According to DFT (r2SCAN), As on Si's site next to interstitial O in diamond cubic Si (Fd-3m) (charge +1, Cs symmetry, local vibrational mode: the 2nd highest of 2, mostly of atoms other than the defect's O) has an isotope shift of the harmonic wavenumber (¹⁸O in place of ¹⁶O at the defect's O) of -1.5 cm-1.